First-principles data

Formula & System & Theory & Remark & Result \\
\hline
the reaction Hf(NH)F3* → Hf(NH)F2* + F* on Hf/N-terminated HfN(100) & - & rev-vdW-DF2 & this method puts whole depositions too far uphill & ΔEr (each adsorbed species calculated separately) 0.70 eV \\
the reaction cyclo[CH(O)CHCH2CH2CHCH]* + O* → cyclo[CH(O)CHCHCH2CHCH]* + OH* on Rh(100) & - & r2SCAN+rVV10//rev-vdW-DF2 & not checked against measurements & ΔEr (each adsorbed species calculated separately) -0.57 eV \\
reaction Co(tmeda)(CH3)Cl* → Co(tmeda)Cl* + CH3* on Co(0001) & tmeda: tetramethylethylenediamine & optB88-vdW//rev-vdW-DF2 & this method puts whole depositions too far uphill; a pose with a barely broken bond is lower & ΔEr (each adsorbed species calculated separately) -0.62 eV \\
bare hexagonal La2O3(0001) & etch step *OH + *OH → *O + H2O(g) (H2O forming from OH and a neighbouring OH; once the site has reacted with 2 HBr), 1.20 nm² cell & RPBE//r2SCAN+rVV10 & not checked against measurements; the initial surface may have a lower form; the product is barely a minimum & reaction energy to the adsorbed products, before desorption 1.21 eV \\
CH3C* → CH2C* + H* on Al/Ru-terminated RuAl(110) & - & r2SCAN+rVV10//rev-vdW-DF2 & not checked against measurements; the slab's lower magnetic state isn't used & ΔEr (each adsorbed species calculated separately) 0.05 eV \\
NH3* → NH2* + H* on Ir(100) & - & optB88-vdW//rev-vdW-DF2 & not checked against measurements & ΔEr (each adsorbed species calculated separately) -0.31 eV \\
dissociation of adsorbed H2 into 2 adsorbed H on Ru(10-15) precovered with 1.8 2,4-dimethylpentadienyl per nm² & 1.69 nm² cell, dmpd: 2,4-dimethylpentadienyl & rev-vdW-DF2 & not checked against measurements; an adsorbed state may be short-lived; it may split as it lands & ΔEr (each adsorbed species calculated separately) -0.75 eV \\
CHCHCCHCCHCH* → CHCHCCHC* + C2H2* on the Al/Cu-terminated η2-CuAl(001) surface, indexed with b < c < a & - & RPBE//rev-vdW-DF2 & not checked against measurements & ΔEr (each adsorbed species calculated separately) 1.09 eV \\
Si(110) surface with each topmost Si atom bonded to one H atom & etch step (*Si)(*SiH)SiF2 + F2(g) → (*Si)SiF3 + *SiHF (F2 breaking the Si-Si chain bond; once the site has reacted with 1 HF), periodic slab with a lateral area of 1.25 nm² & HSE06-D3(BJ)//r2SCAN+rVV10 with a CCSD(T) cluster correction & not checked against measurements; the molecule's second half may instead land elsewhere or escape & reaction energy ΔEr (product relative to isolated reactants) -7.66 eV \\
Si-rich hydrogenated amorphous silicon nitride (a-SiN:H, 13 at.% H, Si52N56H16 supercell) & reaction Si-Si + NH3 → Si-NH2 + H-Si of one molecule with one Si-Si bond, average of 3 typical bonds & PBE0-D3(BJ) on r2SCAN+rVV10 geometries & the same calculation in r2SCAN+rVV10 missed its lab check on reaction energies; the glass is a bond-switching model; many such bonds gave no path & ΔrE relative to the infinitely separated molecule and glass, negative if exoergic 0.56 eV \\
reaction Ti(CH3)2Cp2* + H* → Ti(CH3)Cp2* + CH4* on Si/Ti-terminated Ti5Si3(0001) & - & r2SCAN+rVV10//rev-vdW-DF2 & this method puts whole depositions too far uphill; run without spin, with rev-vdW-DF2's change with spin added; the program warned about an electronic state; an adsorbate's ring lies on the surface, and has nearly left its metal & ΔEr (each adsorbed species calculated separately) -1.12 eV \\
SiHCl3* → SiHCl2* + Cl* on Ni/Si-terminated NiSi(111) with 1.9 EtCp/nm² preadsorbed & simulation cell of 1.54 nm² in the surface plane & r2SCAN+rVV10//rev-vdW-DF2 & not checked against measurements & ΔEr (each adsorbed species calculated separately) -1.64 eV \\
Ge(100)-(2×1):Br with one Br per dimer atom & etch step (*Ge)2GeBr2 + HCl(g) → (*Ge)GeBr2Cl + *GeH (HCl breaking the Ge-Ge back bond; once the site has reacted with 1 Br2), periodic slab with a lateral area of 1.28 nm² & rev-vdW-DF2//r2SCAN+rVV10 & not checked against measurements; includes the strain of a crowded layer; one ligand starts as a bridge to another atom; other bonds change too & reaction energy ΔEr (product relative to isolated reactants) -0.10 eV \\
reaction Al(CH3CH(CH2)CH3)(acac)* → Al(CH3CH(CH2)CH3)* + acac* on Al-terminated NiAl(100) & acac: acetylacetonate & rev-vdW-DF2 & this method puts whole depositions too far uphill & ΔEr (each adsorbed species calculated separately) 0.02 eV \\
CCHCHCHCCHCHC* → CCHCHCCCHCHC* + H* on Pt(111) & - & r2SCAN+rVV10//rev-vdW-DF2 & not checked against measurements & ΔEr (each adsorbed species calculated separately) 0.04 eV \\
reaction SiH2I2* → SiHI2* + H* on Ni-terminated δ-Ni2Si(100) (axes b < a < c) precovered with 5.7 I per nm² & simulation cell of 1.05 nm² in the surface plane & r2SCAN+rVV10//rev-vdW-DF2 & not checked against measurements; an adsorbed state may be short-lived & ΔEr (each adsorbed species calculated separately) -0.47 eV \\
*Ta(NH)I4 + *H → *Ta(NH)I3 + *HI step over N-terminated ε-phase TaN(10-11) & - & RPBE//rev-vdW-DF2 & this method puts whole depositions too far uphill; a pose with a barely broken bond is lower & ΔEr (each adsorbed species calculated separately) 1.80 eV \\
β-Si3N4(0001) passivated by 6.0 NH2 and 6.0 NH per nm² & etch step (*N)HfF3 + HCl(g) → *NH + HfClF3(g) (HCl breaking the last Hf-N back bond; once the site has reacted with 2 HF; Hf in place of the reacting Si atom; the site also has a dative bond to *NH2), lateral cell area of 1.50 nm² & ωB97M-V//r2SCAN+rVV10 & not checked against measurements & ΔEr from isolated reactants to desorbed products 0.76 eV; reaction energy from the separated reactants to the adsorbed products, before desorption -1.57 eV; energy of the desorbed gaseous product relative to its adsorbed state 2.33 eV \\
the reaction PF* → F* + P* on Mo/Si-terminated tetragonal MoSi2(110) & - & rev-vdW-DF2 & not checked against measurements & ΔEr (each adsorbed species calculated separately) -1.35 eV \\
the reaction N2H4* → 2 NH2* on Mo(321) precovered with 6.3 Br per nm² & 1.11 nm² cell & optB88-vdW//rev-vdW-DF2 & not checked against measurements & ΔEr (each adsorbed species calculated separately) -2.74 eV \\
the reaction MoF6* + SiH3* → MoF5* + SiH3F* on Si-terminated Mo5Si3(110) & - & optB88-vdW//rev-vdW-DF2 & this method puts whole depositions too far uphill & ΔEr (each adsorbed species calculated separately) -1.16 eV \\
reaction OH* → H* + O* on Al/Cu-terminated θ-CuAl2(101) & - & rev-vdW-DF2 & not checked against measurements & ΔEr (each adsorbed species calculated separately) -0.72 eV \\
hydroxylated anatase TiO2(001) (4.7 terminal OH nm⁻²) & reaction O-H* + Sn(NMe2)4 → O-Sn(NMe2)3* + HNMe2 (first ligand exchange), 1.28 nm² slab cell & HSE06-D3(BJ)//r2SCAN+rVV10 & not checked against measurements; other bonds change too & reaction energy after desorption of the gaseous product, relative to the separated reactants -1.82 eV; reaction energy from separated reactants to adsorbed products, before desorption -2.12 eV; energy needed to release the adsorbed product into the gas phase 0.30 eV \\
decomposition of surface-bound AlH(CH2CHCH2) to surface-bound AlH and CH2CHCH2 on aluminum-terminated Ni2Al3(10-11) & - & rev-vdW-DF2 & this method puts whole depositions too far uphill & ΔEr (each adsorbed species calculated separately) -0.32 eV \\